Simulation summary

With r2SCAN molecular dynamics, we obtain for the recoil ejection of GeH from the surface of Si0.5Ge0.5(100)-(2×1), with one H on each dimer atom (kick along the outward normal to the group GeH as a whole, which has 2 Ge-Ge and 1 Ge-Si bonds to the surface and whose Ge lies 1.45 Å below the highest atom, 1.22 nm² cell at 0 K, one trajectory after a recoil of 8.735 eV) a vertical displacement of GeH at 10.65 fs of 0.500 Å, a vertical displacement of GeH at 22.46 fs of 1.01 Å, a vertical displacement of GeH at 36.44 fs of 1.51 Å, a vertical displacement of GeH at 52.53 fs of 2.00 Å, a vertical displacement of GeH at 72.01 fs of 2.53 Å and a vertical displacement of GeH at 93.03 fs of 3.02 Å.